Computed values

TM gives Ba₂As₂O₇ [No. 74] a mean electron effective mass of 0.31 m_e.

r²SCAN predicts that Mo₅WCo₂ [No. 115] has a density of states within about 0.4 eV of the Fermi level of 0.811 states/eV per atom, a spin polarisation near the Fermi level of -19.97 %, a highest zone-centre vibration of the computed cell of 287.8 cm⁻¹, a largest spin moment on one atom of 1.683 μB and an energy of mixing from Mo3Co and W3Co in the Pm-3n structure of -1.68 meV/atom.

vdW-DF2 predicts that Mg₂Al₂Te₄Se [No. 164] (uniaxial strain ε = -1% along [11̄00]) has a calculated band gap of 0.54 eV.

LDA gives YVB4 [P6/mmm] a density of states within about 0.2 eV of the Fermi level of 0.200 states/eV per atom.

PBEsol predicts that HgCd₃STe₃ [No. 156] has a shear modulus (Hill average) of 13.62 GPa, a Young's modulus (Hill average) of 37.04 GPa, an elastic constant C11 of 62.54 GPa, an elastic constant C12 of 36.83 GPa, an elastic constant C13 of 31.24 GPa and an elastic constant C33 of 73.65 GPa.

LDA predicts that CuPt-type Ga₂AsSb has a volume of 24.8 Å³/atom.

HSE06 gives MnHgSe₂ [No. 166] a formation energy of -0.39 eV/atom.

SCAN predicts that Au₂MnGeSe₄ [No. 121] has a net magnetic moment of 0.62 μB/atom.

PBEsol predicts that Sr₂LuSbO₆ [No. 12] (remark: doubtful: two programs disagree under PBEsol) has a hole mass (harmonic mean over directions) of 1.382 m_e.

HSE06 predicts that Sc₂TiN₃ [No. 164] (keeping the Sc₂HfN₃ lattice) has a calculated band gap of 0.00 eV.

r2SCAN+D3(BJ) predicts that SiN [Pnnm] has a formation energy of -1.02 eV/atom.

r2SCAN+rVV10 gives VSeTe [No. 156] (remark: without LO-TO splitting) a highest zone-center phonon frequency of 286 cm-1.